First-principles data

With DFT-r2SCAN, we obtain for KAg2SnF8 (space group P2/m) a hole eff. mass (b direction) of 12 m₀ and a m_h* (2° from c*) of 18 m₀.
With r2SCAN+rVV10, we obtain for C8H11N4NaO8 (space group P-1) a stiffness matrix element C44 of 25.4 GPa, a stiffness matrix element C55 of 3.0 GPa, a stiffness matrix element C66 of 4.5 GPa, a stiffness matrix element C14 of 1.9 GPa, a stiffness matrix element C15 of -0.1 GPa and a stiffness matrix element C16 of 1.0 GPa.
With DFT-r2SCAN, we obtain for Ni2PdSb6 (space group P-31m) an electric field gradient V_zz at Ni of 0.24 ×10²¹ V/m², a η_Q(Ni) of 0.00, a Ni quadrupolar coupling constant C_Q (absolute value) of 0.928 MHz, a highest Ni NQR frequency of 0.464 MHz, an electric field gradient V_zz at Pd of -3.37 ×10²¹ V/m² and a η_Q(Pd) of 0.00.
Calculations on Y2Pd2Ga (space group Immm) with DFT-r2SCAN yield a NN Pd–Ga separation of 2.63 Å and a NN Y–Pd separation of 2.91 Å.
With DFT-r2SCAN, we obtain for TiRh2Ir (space group P4/mmm) an average partial charge on titanium by Bader partitioning of 1.59 e, an average partial charge on rhodium by Bader partitioning of -0.41 e and an average partial charge on iridium by Bader partitioning of -0.76 e.
With DFT-r2SCAN, we obtain for Ti2RuGa2 (space group P4/mbm) an interband contribution to ε_2 at 3 eV of 17 and an interband contribution to ε_2 at 5 eV of 5.6.
With DFT-r2SCAN, we obtain for ScFe2Al10 (space group Cmcm) a heat of formation of -0.27 eV atom⁻¹.
With r2SCAN+rVV10, we obtain for Sr2SbCl (space group I41/amd) a rigidity modulus of 19.6 GPa, an E of 48.5 GPa, a Poisson coefficient of 0.23, a crystal density of 4.06 g/cm³, a bulk modulus B of 29.3 GPa and an elastic anisotropy (universal index) of 0.90.
Calculations on HfNiPt (space group P4/nmm) with DFT-r2SCAN yield a rigidity modulus of 62.5 GPa, an E of 170 GPa, a Poisson coefficient of 0.36, a crystal density of 14.9 g/cm³, a bulk modulus B of 198 GPa and an elastic anisotropy (universal index) of 1.1.
Calculations on MgZnMn4S8 (space group C2/m) with DFT-r2SCAN yield a calculated electronic band gap of 0.00 eV.
Calculations on KNa3Au2P2 (space group Pm) with DFT-r2SCAN yield a calculated electronic band gap of 0.68 eV.
Calculations on CaLaIr2Zn (space group Imm2) with DFT-r2SCAN yield a Bader volume averaged over Ca sites of 13.3 Å3, a Bader volume averaged over La sites of 21.7 Å3, a Bader volume averaged over Ir sites of 26.8 Å3 and a Bader volume averaged over Zn sites of 16.8 Å3.